Simulation summary

crystal  symmetry  system  theory  remark  total magnetic moment per atom [μB per atom]  experimental value
WFe  Cmmm  -1.2% biaxial strain in the (001) plane  DFT (r2SCAN)  -  0.0  -
Ba2LaRuO6  R-3  -  PW91  not the ground state  0.3  -
KCuVN2  P-4m2  biaxial ε∥ = -1%, (001) plane  DFT (r2SCAN)  doubtful  0.2  -
Ba2RuPbO6  P4/mmm  +1.2% strain applied along the [100] axis  DFT (PBE)  -  0.3  -
Fe4Ni  I4/mmm  -  revPBE  -  2.1  Fe0.8Ni0.2 (alloy): saturation moment per atom 2.22 μB
SrCo2As2O8  P-1  -  PBE+U  -  0.0  -
Y5Fe5In  Cmcm  -  DFT (PBE)  -  0.2  -
Cr2Te2O7  Imma  -  PBE+U  -  0.7  -
Eu2AlGe3  Pnma  -  PBE+U  -  2.3  -
VSn3S7Se  P3m1  biaxial ε∥ = -1%, (0001) plane  DFT (r2SCAN)  -  0.1  -
Cs3CuF5  P4/mbm  -  PBEsol+U  -  0.1  -
SrV2CrO7  Pmmn  -  DFT (r2SCAN)  -  0.4  -